First-principles data

| compound | system | functional | remark | result |
|---|---|---|---|---|
| a-SiO₂ (4.1 OH/nm²) | isopropoxodimethylaluminium adsorbed on a full inhibitor layer of bis(dimethylamino)dimethylsilane (bound by SiMe2(NMe2)2 + H* → SiC4H12N* + C2H7N; 2.1 per nm²), less one molecule per cell,, 1.45 nm² cell, gas at 10 Pa | transition-state theory on optB88-vdW//r2SCAN+rVV10 | not checked against measurements; one patch of a glass that a learned potential made; the reference layer relaxed to a lower form; the slab has a lower form; with estimated vibrations | log10(θ) at adsorption-desorption equilibrium for the intact molecule, 250 °C, reactions ignored -0.1 |
| a-Si₃N₄ slab terminated by NH₂ (4.3 nm⁻²) and NH (4.3 nm⁻²) | MoF6 adsorbed on a full inhibitor layer of acetic acid (bound by AcOH + NH2* → C2H3O2* + NH3; 4.3 per nm²), less one molecule per cell,, 1.16 nm² cell, gas at 10 Pa | transition-state theory on optB88-vdW//r2SCAN+rVV10 | not checked against measurements; one patch of a glass that a learned potential made; the slab has a lower form; with estimated vibrations | log10(θ) at adsorption-desorption equilibrium for the intact molecule, 400 °C, reactions ignored -7.4 |
| clean W(110) surface | ZrCl4 adsorbed on a full inhibitor layer of aniline (bound by aniline → C6H6N* + ½ H2; 2.0 per nm²), less one molecule per cell,, 1.48 nm² cell, gas at 10 Pa | transition-state theory on r2SCAN+rVV10 | not checked against measurements; with estimated vibrations | log10(θ) at adsorption-desorption equilibrium for the intact molecule, 250 °C, reactions ignored 0.0 |